A neutral tellurium vacancy (site 6 of 6) in Mg3Cd2HgTe6 [Cm, no. 8] (36-atom simulation cell) was studied in M06-2X, where its calculated max. energy gap near EF equals 4.175 eV and its calculated E_gap (HOMO-LUMO) equals 4.175 eV.

Within r2SCAN+rVV10, ZrTiTa2Sn2Te12 [P1, no. 1] is found to have an average DOS within approximately ±0.4 eV of the Fermi level of 0.422 states/eV per atom.

The (311) face of Si (silicon) (H-passivated thin film, t = 16.4 Å) was studied in N12, where its EA equals 3.55 eV.

HfCo4As2 (100) [P4_2/mnm, no. 136] (10.4 Å thick layer) was studied in r2SCAN (remark: doubtful), where its surface energy per unit area equals 1.66 J m⁻².

A hafnium-on-niobium substitution (3-fold site) in Nb3GaC2 [P6_3/mmc, no. 194] (1-in-24 replacement) was studied in TM (remark: doubtful: it includes the strain energy of another functional's geometry), where its substitutional energy equals -0.42 eV.

Mg substituting for Sr in scheelite-type SrMoO4 [I41/a] (1 in 4) was studied in HISS, where its calculated max. energy gap near EF equals 6.110 eV and its calculated E_gap (HOMO-LUMO) equals 6.110 eV.

Within HSE06, Ga5Ge (010) [Cmmm, no. 65] (17.9 Å thick layer) is found to have a calculated energy gap of 0.00 eV.

Within LDA, LiSrZnF6 (11-20) [P312, no. 149] (7.7 Å thick layer) is found to have a vacuum work function of 8.90 eV.

A (101) film of Zr6C2N (about 10 Å thick ({301} on the underlying tetragonal axes), with Ge for the outermost C) was studied in PBEsol, where its vacuum work function equals 4.65 eV.

Within HSE06, an antimony-on-tellurium substitution (site 3 of 4) in Cd3SeTe2 [Cm, no. 8] (1-in-12 replacement) is found to have a substitutional energy of 2.10 eV.

ZrSn3O8 [Immm, no. 71] was studied in HSE06, where its formation energy from the elements equals -2.18 eV per atom.

Within r2SCAN+SOC, the (110) surface of TiRh5Ga4 [P4/mmm] (4.2 Å film) (remark: doubtful: it includes the strain energy of another functional's geometry) is found to have a surface energy per unit area of 1.70 J m⁻².

The (100) face of UOS (uranium oxysulphide) [P4/nmm, no. 129] (7.5 Å thick layer) was studied in PBEsol, where its average nearest-neighbor distance ⟨dNN⟩ equals 2.359 Å, its z_max − z_min of the slab's atomic positions equals 5.913 Å and its smallest interatomic separation equals 2.117 Å.

Within r2SCAN, RaPo3 [P4/mbm, no. 127] is found to have a unit-cell parameter a of 8.464 Å and a unit-cell parameter c of 4.507 Å.

Within SCAN+rVV10, TiPt (110) [P4/mmm, no. 123] (17.7 Å thick layer) is found to have a vacuum work function of 4.50 eV.

La4Al3O10 [I4/mmm] was studied in OFR2, where its average DOS within approximately ±0.4 eV of the Fermi level equals 0.150 states/eV per atom.